Simulation summary

r2SCAN+rVV10 gives the (20-1) surface plane of SbAs3Te6 (P21/m, #11) a specific surface energy of 0.32 J/m2. DFT-r2SCAN gives the (112) surface plane of Sn2Cu2Ca (P4/nmm, #129) a specific surface energy of 0.81 J/m2. DFT-r2SCAN gives the (11-23) surface plane of AlCoFe3 (R-3m, #166) a specific surface energy of 2.54 J/m2. DFT-r2SCAN gives the (0001) surface of Y3Zr2N4 (P-3m1) a specific surface energy of 1.10 J/m2. DFT-r2SCAN predicts that the (111) surface plane of AlFe14Ge (Cmmm, #65) has a specific surface energy of 2.25 J/m2. DFT-r2SCAN predicts that the (0001) surface plane of Cu17Y2 (R-3m, #166) has a specific surface energy of 1.52 J/m2. r2SCAN+U gives the (10-1) surface plane of ordered BaSr0.125Ca0.875MoF7 (P1, #1) a specific surface energy of 0.52 J/m2. DFT-r2SCAN gives the (100) surface plane of spinel MnLu2S4 a specific surface energy of 0.68 J/m2.